compound; symmetry; system; experimental value; method; remark; result
tetragonal ordered GaP0.5Sb0.5; P-4m2; -; -; MACE-MPA-0 (machine-learned potential); -; "isotropic shear modulus μ (Hill approximation) 32.19 GPa; Hill Young's modulus EH 81.98 GPa; C11 103.5 GPa; C12 27.23 GPa; C13 48.16 GPa; C33 89.24 GPa"
rhombohedral RbLiTaNbO6; R3; with the lattice vectors of KLiTaNbO6; -; MACE-MPA-0 (machine-learned potential); doubtful; "isotropic shear modulus μ (Hill approximation) 34.67 GPa; Hill Young's modulus EH 95.70 GPa; Poisson's ratio (Voigt–Reuss–Hill average) 0.380"
monoclinic W3Pd2Si4; C2/m; -; -; MACE-MPA-0 (machine-learned potential); -; "isotropic shear modulus μ (Hill approximation) 52.74 GPa; Hill Young's modulus EH 147.2 GPa; Poisson's ratio (Voigt–Reuss–Hill average) 0.396; vL (polycrystal) 5.170 km s⁻¹; transverse acoustic velocity vT in polycrystalline form 2.148 km s⁻¹; elastic-constant Debye temperature TD 299.1 K"
orthorhombic Pt3Zn3Sn2; Pmm2; -; -; PET-OMat-S (machine-learned potential); -; "isotropic shear modulus μ (Hill approximation) 20.41 GPa; Hill Young's modulus EH 56.97 GPa"
Sn2GeSeTe2; P3m1; -; -; PBE; -; "isotropic shear modulus μ (Hill approximation) 18.70 GPa; Hill Young's modulus EH 46.58 GPa; C11 75.64 GPa; C12 18.89 GPa; C13 19.08 GPa"
monoclinic ordered NiGe0.5Si0.5; P21/m; -; -; SevenNet-0 (machine-learned potential); -; "isotropic shear modulus μ (Hill approximation) 34.62 GPa; Hill Young's modulus EH 96.35 GPa; Poisson's ratio (Voigt–Reuss–Hill average) 0.392; vL (polycrystal) 5.262 km s⁻¹; transverse acoustic velocity vT in polycrystalline form 2.220 km s⁻¹; elastic-constant Debye temperature TD 318.7 K"
trigonal InAuSb2; P3m1; -; -; MACE-MPA-0 (machine-learned potential); -; "isotropic shear modulus μ (Hill approximation) 9.84 GPa; Hill Young's modulus EH 27.52 GPa; C11 68.62 GPa; C12 38.91 GPa; C13 32.27 GPa; C33 62.61 GPa"
Co3TeO6; R3; -; -; PET-OMat-S (machine-learned potential); not the ground state; "isotropic shear modulus μ (Hill approximation) 55.53 GPa; Hill Young's modulus EH 147.8 GPa; C11 247.8 GPa; C12 126.2 GPa; C13 91.99 GPa; C33 210.2 GPa"
trigonal ScAl5N6; P3m1; -; -; PET-OMat-S (machine-learned potential); -; "isotropic shear modulus μ (Hill approximation) 92.68 GPa; Hill Young's modulus EH 237.0 GPa; C11 329.3 GPa; C12 117.4 GPa; C13 102.0 GPa; C33 306.4 GPa"
tetragonal ordered Sn0.5Ge0.5O2; I41/a; -; -; PBE; -; "isotropic shear modulus μ (Hill approximation) 42.26 GPa; Hill Young's modulus EH 116.4 GPa; C11 334.4 GPa; C12 159.2 GPa; C13 103.2 GPa"
BiVO4; Cmmm; -; -; PET-OMAD-S (machine-learned potential); -; "isotropic shear modulus μ (Hill approximation) 69.24 GPa; Hill Young's modulus EH 181.2 GPa"
Li6CS; P-6m2; -; -; PET-OMat-S (machine-learned potential); -; "isotropic shear modulus μ (Hill approximation) 13.76 GPa; Hill Young's modulus EH 36.96 GPa; C11 63.20 GPa; C12 54.87 GPa; C13 4.41 GPa; C33 99.03 GPa"
orthorhombic MnCoNi2B2; Fmm2; -; -; PET-OMat-S (machine-learned potential); -; "isotropic shear modulus μ (Hill approximation) 107.5 GPa; Hill Young's modulus EH 276.4 GPa"
rock-salt VC; Fm-3m; -; shear modulus 163 GPa (polycrystal, 298 K), Poisson's ratio 0.22 (298 K); PBEsol; doubtful; "isotropic shear modulus μ (Hill approximation) 225.2 GPa; Poisson's ratio (Voigt–Reuss–Hill average) 0.221; vL (polycrystal) 10.26 km s⁻¹; transverse acoustic velocity vT in polycrystalline form 6.136 km s⁻¹; elastic-constant Debye temperature TD 981.4 K"
spinel trinickel tetrasulfide; -; -; -; PET-OMAD-S (machine-learned potential); -; "isotropic shear modulus μ (Hill approximation) 50.10 GPa; Hill Young's modulus EH 134.2 GPa; C11 223.8 GPa; C12 96.41 GPa; C44 42.63 GPa"
tetragonal PtCuAl2; P4/mmm; -; -; PET-OMat-S (machine-learned potential); -; "isotropic shear modulus μ (Hill approximation) 33.66 GPa; Hill Young's modulus EH 93.73 GPa; C11 151.4 GPa; C12 142.2 GPa; C13 129.3 GPa; C33 214.4 GPa"
tetragonal SrAlP; P4/nmm; -; -; SevenNet-l3i5 (machine-learned potential); -; "isotropic shear modulus μ (Hill approximation) 20.50 GPa; Hill Young's modulus EH 53.26 GPa; C11 74.99 GPa; C12 40.88 GPa; C13 14.65 GPa; C33 107.2 GPa"
SrZrPd2Bi2; R3m; -; -; PET-OMat-S (machine-learned potential); -; "isotropic shear modulus μ (Hill approximation) 27.92 GPa; Hill Young's modulus EH 72.05 GPa; C11 113.7 GPa; C12 47.28 GPa; C13 36.51 GPa; C33 68.07 GPa"
BaMnSn2; I4/mmm; -; -; PET-OMat-S (machine-learned potential); -; "isotropic shear modulus μ (Hill approximation) 14.45 GPa; Hill Young's modulus EH 37.59 GPa; Poisson's ratio (Voigt–Reuss–Hill average) 0.301; vL (polycrystal) 3.004 km s⁻¹; transverse acoustic velocity vT in polycrystalline form 1.604 km s⁻¹; elastic-constant Debye temperature TD 168.4 K"
rock-salt lanthanum antimonide; Fm-3m; -; -; PET-MAD-S 1.6 (machine-learned potential); -; "isotropic shear modulus μ (Hill approximation) 29.90 GPa; Hill Young's modulus EH 73.95 GPa; C11 116.0 GPa; C12 12.21 GPa; C44 20.31 GPa"
wurtzite magnesia; P63mc; -; MgO (cubic, Fm-3m): shear modulus 130.3 GPa, Young's modulus 300 GPa (polycrystal, 293 K); rigid-ion Morse (force field); -; "isotropic shear modulus μ (Hill approximation) 28.01 GPa; Hill Young's modulus EH 77.74 GPa; C11 171.6 GPa; C12 116.5 GPa; C13 103.4 GPa; C33 108.8 GPa"
Hf8Al2C3N3; P3m1; -; -; PET-OMat-S (machine-learned potential); -; "isotropic shear modulus μ (Hill approximation) 119.9 GPa; Hill Young's modulus EH 293.6 GPa; C11 345.3 GPa; C12 94.93 GPa; C13 101.7 GPa; C33 314.4 GPa"
WHfCN; P4/mmm; on the lattice of TiHfCN; -; SevenNet-l3i5 (machine-learned potential); -; "isotropic shear modulus μ (Hill approximation) 75.92 GPa; Hill Young's modulus EH 208.0 GPa; C11 375.4 GPa; C12 263.7 GPa; C13 156.0 GPa; C33 501.9 GPa"
2H-SiC; P63mc; started as wurtzite; "SiC (phase not stated): Young's modulus 400 GPa (whisker); SiC (α, P63mc): shear modulus 200 GPa"; r2SCAN; -; "isotropic shear modulus μ (Hill approximation) 202.4 GPa; Hill Young's modulus EH 468.5 GPa; C11 535.6 GPa; C12 105.9 GPa; C13 47.49 GPa"